DFT (PBE) gives WO3 (Pm-3m) (+2% biaxial strain in the (001) plane) a calculated smallest direct gap of 1.495 eV. Experimentally, unstrained WO3 (P21/c) has a smallest direct gap of 3.5 eV (direct optical gap, photoelectrochemical).
HSE06 hybrid DFT predicts that SnSi₃ (P3m1, trigonal) has a calculated smallest direct gap of 0.583 eV.
r2SCAN meta-GGA predicts that a nanosheet of GaIn₅Se₆ (+0.75% biaxial strain in its plane) has a calculated smallest direct gap of 1.853 eV.
HSE06@PBE predicts that a sheet of ZnGeBr6 has a calculated smallest direct gap of 2.619 eV.
PW91 gives GaAlN2 (P3m1) (+0.75% biaxial strain in the (0001) plane) a calculated smallest direct gap of 2.599 eV.
GW (G0W0 from PBEsol) gives 4H-SiC (-1.5% biaxial strain in the (0001) plane) a calculated smallest direct gap of 4.272 eV. Experimentally, unstrained SiC (cubic, F-43m) has a smallest direct gap of 6.0 eV (300 K).
PBE0@PBE gives LuLaO₂S (P3m1, trigonal) (+1.5% biaxial strain in the (0001) plane) a calculated smallest direct gap of 4.963 eV.
DFT-LDA predicts that anatase-type SnO2 (I41/amd) has a calculated smallest direct gap of 1.829 eV. In experiments on SnO2 (rutile, P42/mnm), the band gap is 3.5 eV.
WC gives Al₃InO₆ (R3, rhombohedral) a calculated smallest direct gap of 3.492 eV.
DFT (PBEsol) gives α-LiH₂N (I4̄, tetragonal) (-3% biaxial strain in the (110) plane) a calculated smallest direct gap of 3.597 eV.
PBE+D3(BJ) predicts that SnGeSiN₄ (Pm, monoclinic) has a calculated smallest direct gap of 1.538 eV.
PBE+D3(BJ) gives GaInSe₂ (P6̄m2, hexagonal) a calculated smallest direct gap of 0.405 eV.
HSE06@PBE predicts that SnGe₂SiO₈ (P3, trigonal) (at 5 GPa) has a calculated smallest direct gap of 5.025 eV.
rev-vdW-DF2 predicts that MoWSTe₃ (P3m1, trigonal) (+2% uniaxial strain along [11-20], other dimensions held) has a calculated smallest direct gap of 0.689 eV.
GW (G0W0 from PBEsol) predicts that ZnTe (F4̄3m, cubic) (+3% biaxial strain in the (001) plane) has a calculated smallest direct gap of 1.926 eV. Measurements on unstrained ZnTe (cubic, F-43m) find a band gap of 2.26 eV (300 K).
DFT-LDA gives InAl2BP4 (P3m1) (+0.75% uniaxial strain along [0001]) (remark: doubtful: the gap is so narrow that the bands may be crossed or inverted) a calculated smallest direct gap of 0.139 eV.